LuO7P2Rb (space group No. 14)
functional: r2SCAN
formation energy: -2.90 eV per atom

K3SbSm2Te6 (space group No. 12)
functional: r2SCAN+rVV10
formation energy: -1.31 eV per atom

AsH3NNaO3 (space group No. 173)
functional: r2SCAN
formation energy: -1.10 eV per atom

Pt3Sc2Zn2 (space group No. 12)
functional: r2SCAN
formation energy: -0.98 eV per atom

KTe5TiU (space group No. 51)
functional: r2SCAN+rVV10
formation energy: -0.96 eV per atom

Ga2In3NiY3 (space group No. 189)
functional: r2SCAN
formation energy: -0.70 eV per atom

ThIrBC (space group P4/nmm)
functional: r2SCAN
formation energy: -0.74 eV per atom

AgAu9Pt2 (space group No. 123)
functional: r2SCAN
formation energy: 0.00 eV per atom